Calculated properties

crystal; space group; system; functional; remark; result
TiSi2; Cmcm; manganese diffusion via vacancies, replacing titanium, paired with a titanium vacancy, with a < c < b; r2SCAN meta-GGA; "not checked against measurements; an upper bound; activation energies built on it missed their lab check"; "migration energy along [100] 4.69 eV; upper limit of the migration energy within the (010) plane 5.08 eV; upper-bound activation energy for migration in three dimensions 6.61 eV; highest saddle-point energy for solute jumps, relative to the most stable solute–vacancy pair 3.30 eV"
O vacancy close to the o-Hf0.5Zr0.5O2(100)/a-Al2O3 heterointerface; -; 1.3 Å into the amorphous Al2O3 from interface 1, total charge 0, reaction: the O vacancy + H2 → 2 H on its cations; r2SCAN meta-GGA; "one path at one site in one model; the H2 is bound to the site; not checked against measurements"; reverse reaction barrier 2.17 eV
gaseous BaI; -; name: barium monoiodide; binary-encounter-Bethe (BEB) theory on G0W0 levels//ωB97X-D3(BJ); "not checked against measurements; too low, as an outer core shell is left out"; "total EI cross section (8 eV) 2.62 Å²; total EI cross section (10 eV) 4.41 Å²; total EI cross section (12 eV) 6.65 Å²; total EI cross section (15 eV) 9.09 Å²; total EI cross section (20 eV) 11.4 Å²; total EI cross section (30 eV) 13.2 Å²"
Ge(100)-p(2×2) (clean, buckled dimers); -; "N atom (bonded to 2 C and Hf, and to Ge of the surface; one of 2 alike) of intact adsorbed HfCp(NMe2)3, coverage = 0.78/nm2"; PBEsol ΔSCF on r2SCAN+rVV10 geometries; "not checked against measurements; partly dissociated, with a bond stretched by over 18%"; N 1s binding-energy shift relative to gas-phase HfCp(NMe2)3 (N bonded to 2 C and Hf), averaged over 3 atoms of this kind 0.80 eV
InGaZnO4 (R3m) with Ti on 25% of the Zn sites (3.1×10²¹ cm⁻³); -; crystal with Ga and Zn in separate layers, periodic array of neutral dopants, at the undoped r2SCAN lattice, site symmetry m, no spin-orbit coupling; LAK on r2SCAN geometries; "not checked against measurements; another form is close in energy, and other methods may prefer it; the valence band edge is ill-defined"; "majority-spin VB edge shift (doped − undoped), lowest split level -2.052 eV; majority-spin VB edge spectral weight in the lowest split component 8 %; energy shift on doping of the second-lowest component of the split valence band maximum in the majority-spin channel -1.037 eV; VBM spectral weight in the second lowest of its split levels (majority spin) 12 %; dopant-induced energy shift of the third-lowest component of the split VBM, majority-spin channel -0.890 eV; SW of the third-lowest valence-band-edge sublevel, majority spin 10 %"
thermal Ir ALD on Ir(111) with [Ir(hfac)(CO)2] as precursor and Zn(C2H5)2 as co-reactant; -; doses: 10 Pa for 2 s then 100 Pa for 10 s, with 5 s purges, hfac: hexafluoroacetylacetonate; a mean-field microkinetic model on rev-vdW-DF2 (worse than guessing on published processes); "this model missed its lab check; the model has no sink for the precursor's carbon, so any that stays limits growth; no growth of Ir, with solid C favoured; that may be false, as this functional puts deposition too far uphill"; "net Ir GPC at 100 °C 0.00 atoms/nm²; net Ir GPC at 200 °C 0.00 atoms/nm²; net Ir GPC at 300 °C 0.023 atoms/nm²"
freestanding Hf0.5Zr0.5O2 membrane with (101) faces and 6 cation layers, derived from the tetragonal P42/nmc polymorph; -; indexed with a 3.6 × 3.6 × 5.2 Å unit cell, Hf and Zr alternating plane by plane, unpassivated faces, 2 In at Hf sites plus 1 vacant O site per 45 Å² cell, dopants in the outermost cation layer; r2SCAN+rVV10; "this method missed its lab check; includes the doped film's leaving its phase; the doped film is only metastable with the dopants in the middle; includes a rearrangement of a face with the dopants in the middle"; segregation energy of indium relative to the middle of the film, negative if favourable -0.852 eV per In
the reaction RuCl4* → RuCl3* + Cl* on Al-terminated RuAl(100) precovered with 5.6 Cl per nm²; -; 1.07 nm² cell; harmonic transition-state theory on optB88-vdW//rev-vdW-DF2; "the same calculation in rev-vdW-DF2 missed its lab check on clean surfaces' barriers; the barrier may be too high, as the path starts above the reactants' lowest state; the layer rearranges into a higher form than its reference, and a lower one may exist; the search may have missed a lower arrangement of the layer; may be too fast, as any rise to the separated fragments isn't counted"; "log10(k_f/s⁻¹) at 200 °C 4.6; log10(k_f/s⁻¹) at 300 °C 6.2; log10(k_f/s⁻¹) at 400 °C 7.3; log10(s_r) at 300 °C, with s_r the reactive sticking coefficient without blocking by the layer 0.0"
amorphous In-Ga-Zn-O (In:Ga:Zn = 1:3:2); -; "Ga atom (bonded to 4 O; 3.71 Å from the defect) at interstitial H (charge +1; as a hydroxyl; nearest metals Ga at 2.4 Å, Zn at 2.6 Å, In at 3.0 Å, Ga at 3.1 Å and Zn at 3.3 Å)"; LAK on r2SCAN geometries; "such values missed their lab check; a learned potential made the glass"; gallium-71 quadrupolar coupling C_Q -15.4 MHz
wurtzite GaN; P63mc; lithium–vacancy defect pair (Li_Ga–V_N), charge 0, spin 1/2, about Cs symmetry, nucleus: N with 4 Ga at 1.91 to 1.98 Å, 1.91 Å from the atom with the most spin, mean of 2 alike; HSE06 hybrid DFT; this charge is never the stable one; "¹⁴N Fermi contact hyperfine constant 7.43 MHz; axial part b of the ¹⁴N hyperfine interaction (A∥ = a_iso + 2b) 2.04 MHz; ¹⁴N quadrupole coupling constant e²qQ/h 0.52 MHz; quadrupolar asymmetry parameter η_Q 0.43; atomic spin population (Voronoi partitioning) 0.041 electrons; s-projected spin magnetization within the atom's PAW sphere 0.003 electrons"
a Ge dangling bond (backed by two Ge and one O) near the interface of Al2O3 on Ge(001); -; 0.3 Å into the Ge from interface 2, the lower (001) face of Ge against Al2O3, total charge 0, reaction: Ge-H + H′2 → Ge-H′ + HH′; HSE06 + transition-state theory with a kT/h prefactor; "one path at one site in one model; more than one step, with one saddle converged; not checked against measurements"; "log10(k_forward [s⁻¹]), ZPE included, at 125 °C -9.1; log10(k_forward [s⁻¹]), ZPE included, at 400 °C 0.1; log10(k_rev/s⁻¹) with zero-point energy correction at 125 °C -9.1; log10(k_rev/s⁻¹) with zero-point energy correction at 400 °C 0.1"
Co; Fm-3m; in tension along [111], other stresses relaxed; GGA-PBEsol; past the first instability in PBEsol; "true tensile stress at 12.5% strain 33.5 GPa; true tensile stress at 15% strain 36.8 GPa; true tensile stress at 17.5% strain 38.9 GPa; true tensile stress at 20% strain 40.2 GPa; true tensile stress at 22.5% strain 41.0 GPa; true tensile stress at 25% strain 41.2 GPa"